Computed values

According to r2SCAN+rVV10, La$_{2}$IrPt$_{3}$Si$_{4}$ (P$\bar{4}$m2) has a mean density of states in a window of roughly ±0.4 eV centred on E$_{F}$ of 0.451 states/eV per atom. At the PBEsol+DMFT level, paramontroseite VO2 (Pnma) shows a largest persistent d-electron local moment in the paramagnet of 0.706 Bohr magnetons, a largest instantaneous d-shell magnetic moment of 1.587 Bohr magnetons and a quasiparticle mass enhancement of 2.102. According to optB88-vdW, Sc$_{2}$Pt$_{2}$Ga$_{3}$Al (010) (Cm) (film thickness 10.5 Å) (remark: doubtful: it includes the strain energy of another functional's geometry) has a γ$_{surf}$ of 1.63 J m-2. At the r²SCAN level, Cu$_{4}$In$_{4}$TeSe$_{3}$S$_{4}$ (P1) shows a transverse wave speed c$_{T}$ in a polycrystalline solid of 2.104 km s⁻¹ and a Debye temperature derived from elastic moduli of 245.2 K. According to r2SCAN-L, YAgSn (P6$_{3}$mc) (remark: doubtful: it includes the strain energy of another functional's geometry) has a formation energy of -0.60 eV atom⁻¹. According to OFR2, TiWN (I4$_{1}$md) has a mean density of states in a window of roughly ±0.2 eV centred on E$_{F}$ of 0.526 states/eV per atom. According to r2SCAN+rVV10, WMo$_{3}$S$_{2}$Te$_{6}$ (Imm2) has a lattice constant a of 3.440 Å, a cell parameter along the b axis of 28.25 Å and a c of 5.934 Å. According to r²SCAN, Ga substituting for Hg (next to 1 Se and 3 Te) in Hg8SeTe7 (P-42m) (12.5% Ga) has a lattice constant a of 6.535 Å, a c of 12.93 Å, an average distance from the impurity site to the 4 nearest atoms of 2.629 Å and a ΔV/V (per-atom volumes) of -0.665 %. According to MACE-MPA-0 (machine-learned potential), Bi8S9O3 (P1) has a formation energy of -0.54 eV atom⁻¹. According to HSE12, RuCo$_{2}$Al$_{3}$ (110) (P4/mmm) (film thickness 4.1 Å) (remark: doubtful: it includes the strain energy of another functional's geometry) has a γ$_{surf}$ of 1.71 J m-2. At the GGA-PBEsol level, RbCl$_{3}$ (100) (P$\bar{1}$) (film thickness 11.0 Å) shows an electron affinity of 4.55 eV. According to HSE, $\mathrm{Bi_{Ge}}$ in Sr$_{2}$ZrGeO$_{6}$ (Fm$\bar{3}$m) (1 out of 4) (remark: doubtful: the cell's symmetry or starting geometry may have kept it from a lower structure) has a calculated maximum gap around the Fermi energy of 2.530 eV, a calculated energy gap between occupied and unoccupied states of 0.000 eV, a total spin magnetic moment of the cell of 0.000 Bohr magnetons and a maximum site-projected spin moment of 0.000 Bohr magnetons. At the HSE level, the (311) surface of L12 TiIr3 (Pm-3m) (6.9 Å film) shows an electron work function of 4.53 eV. At the r2SCAN+D3(BJ)-ATM level, $\mathrm{P_{O}}$ (next to 2 Ca and 3 In) in CaIn$_{2}$O$_{4}$ (Cmcm) (1 out of 16) (remark: doubtful: it includes the strain energy of another functional's geometry) shows a ΔE$_{sub}$ of 6.56 eV. At the r²SCAN level, $\mathrm{Fe_{Ir}}$ in Mg$_{3}$TaIr$_{4}$ (P4/mmm) (1 out of 16) (remark: doubtful: it includes the strain energy of another functional's geometry) shows a ΔE$_{sub}$ of 1.92 eV. At the GGA-PBEsol level, AgCu3 (R-3m) shows a second-order elastic constant C$_{33}$ of 237.9 GPa, a second-order elastic constant C$_{44}$ of 39.87 GPa, a VRH Poisson's ratio of 0.361, a v$_{L}$ (polycrystal) of 4.665 km s⁻¹, a transverse wave speed c$_{T}$ in a polycrystalline solid of 2.174 km s⁻¹ and a Debye temperature derived from elastic moduli of 311.2 K.